DFT results

1. monoclinic yttrium rhodium titanium oxide YRhTiO5 in P2_1/c, no. 14: r2SCAN meta-GGA formation energy from the elements -2.8 eV/atom
2. trigonal nickel indium oxide NiIn3O6 in P-3, no. 147: r2SCAN+U formation energy from the elements -1.6 eV/atom
3. trigonal magnesium scandium nitride MgScN in P3m1, no. 156: r2SCAN meta-GGA formation energy from the elements -1.3 eV/atom
4. ZrCoRh2 in P4/mmm: DFT (PBEsol) formation energy from the elements -0.5 eV/atom
5. monoclinic tin oxide Sn2O3 in P2_1/c, no. 14: r2SCAN+rVV10 formation energy from the elements -1.7 eV/atom
6. trigonal hafnium molybdenum telluride Hf8Mo8Te35 in P-3, no. 147, no spin: r2SCAN+rVV10 formation energy from the elements -0.6 eV/atom
7. monoclinic iron titanium oxide Fe2Ti8O19 in C2/m, no. 12: r2SCAN+U formation energy from the elements -3.0 eV/atom
8. Na3Si3N5 in P21: HSE06 hybrid DFT formation energy from the elements -0.9 eV/atom
9. orthorhombic chromium chloride CrCl2 in Pnnm, no. 58: r2SCAN+rVV10 formation energy from the elements -1.4 eV/atom; vs measured: formation enthalpy = -94.5 kcal/mol, or -1.37 eV/atom (orthorhombic, 298 K)
10. hexagonal tantalum nitride TaN in P-6m2, no. 187: DFT (PBEsol) formation energy from the elements -1.3 eV/atom; vs measured: TaN (phase not stated): formation enthalpy = -58.2 kcal/mol (298 K)
11. trigonal Mn3Li2GeO6 in P31m, no. 157: r2SCAN+U formation energy from the elements -2.1 eV/atom
12. orthorhombic silver vanadium oxide Ag3VO4 in Pnma, no. 62: HSE06 hybrid DFT formation energy from the elements -1.1 eV/atom
13. hexagonal intermetallic Ta2Fe3Co in P6_3/mmc, no. 194: r2SCAN meta-GGA formation energy from the elements -0.1 eV/atom
14. TiSn2 in P4/mmm: r2SCAN meta-GGA formation energy from the elements -0.2 eV/atom
15. monoclinic gold chromium fluoride AuCrF7 in P2_1, no. 4: r2SCAN+U+rVV10 formation energy from the elements -1.9 eV/atom
16. monoclinic bismuth tin oxide Bi2Sn2O5 in P2_1, no. 4: r2SCAN+rVV10 formation energy from the elements -1.5 eV/atom
17. LaW2N3 in P4/mmm: r2SCAN meta-GGA formation energy from the elements -1.0 eV/atom
18. monoclinic CaSO4 in Cm, no. 8: r2SCAN meta-GGA formation energy from the elements -2.2 eV/atom; vs measured: CaSO4 (anhydrite, Cmcm): formation enthalpy = -342.4 kcal/mol (298 K)
19. monoclinic ScMgSbO5 in P2_1/c, no. 14: r2SCAN+rVV10 formation energy from the elements -2.7 eV/atom
20. monoclinic cesium sulfide CsS in Cm, no. 8: r2SCAN meta-GGA formation energy from the elements -1.1 eV/atom
21. orthorhombic BiSr4SbTe in I2_12_12_1, no. 24: r2SCAN+rVV10 formation energy from the elements -1.5 eV/atom
22. orthorhombic Zn2Ni2CoP2S2 in Amm2, no. 38: r2SCAN+rVV10 formation energy from the elements -0.6 eV/atom
23. HgGeSb2 in I-42d: r2SCAN meta-GGA formation energy from the elements 0.1 eV/atom
24. orthorhombic yttrium nickel fluoride YNi2F7 in P2_12_12_1, no. 19: r2SCAN+U formation energy from the elements -3.1 eV/atom
25. monoclinic Nb2Sb2O7 in C2/c, no. 15, no spin: r2SCAN+rVV10 formation energy from the elements -2.3 eV/atom
26. ZrO(C2O4) in P4/nmm: r2SCAN+rVV10 formation energy from the elements -1.9 eV/atom
27. tetragonal chromium telluride Cr9Te in P4/nmm, no. 129: r2SCAN+rVV10 formation energy from the elements 0.0 eV/atom
28. tetragonal AgBO2 in I-4m2, no. 119: r2SCAN meta-GGA formation energy from the elements -1.5 eV/atom
29. SnV2C MAX phase: r2SCAN meta-GGA formation energy from the elements -0.4 eV/atom
30. Cu2AsF in P21: r2SCAN+rVV10 formation energy from the elements -0.7 eV/atom
31. Y2SnSe4 in R-3m: r2SCAN+rVV10 formation energy from the elements -1.6 eV/atom
32. rhombohedral magnesium titanium vanadium oxide MgTi4V7O16 in R-3m, no. 166: r2SCAN+U formation energy from the elements -2.7 eV/atom